Calculated properties

## ordered BeSnAs₁.₅P₀.₅(111̄) slab (C2), outermost layer As, subsurface Sn, from the bulk band edges
r2SCAN meta-GGA results
electron affinity: 4.19 eV

## Ca₂SnSe₃(101̄2) slab (P3̄m1), outermost layer Ca₂SnSe₃, subsurface Ca₂SnSe₃
r²SCAN+rVV10 results
surface energy: 0.46 J/m2

## TaVO₅(100) slab (Pnma), outermost layer O, subsurface V
r2SCAN meta-GGA results
filled surface states above valence top: 0.24 eV
tensile surface stress averaged over directions: -0.1 N/m

## Ag₂CdSiTe₄ (I4̄2m), Ag monovacancy (VAg)
r²SCAN+rVV10 with HSE06 band edges results
transition level above valence band (0/-1): 0.04 eV
transition level below conduction band (0/-1): 1.07 eV

## fergusonite HoNbO₄(110) slab, outermost layer HoO, subsurface O
r2SCAN meta-GGA results
remark: 4f levels left out
tensile surface stress averaged over directions: 1.4 N/m

## defect chalcopyrite ZnAl₂Te₄, Nd replacing Zn (NdZn), in the growth limit that most favours this defect
r²SCAN+rVV10 with HSE06 band edges results
formation energy with Fermi level in mid gap: 1.76 eV

## SbPO₄ (P2₁/m), O monovacancy (VO), Wyckoff position 4f (0.18, 0.57, 0.23), growth conditions most favorable for the defect
r²SCAN+rVV10 with HSE06 band edges results
remark: further charges may be stable
formation energy with Fermi level in mid gap: 1.42 eV

## BaMoₓW₁₋ₓO₄ (x = 0.35) (I4₁/a), configurationally random alloy
r2SCAN meta-GGA results
volume: 16.8 Å³/atom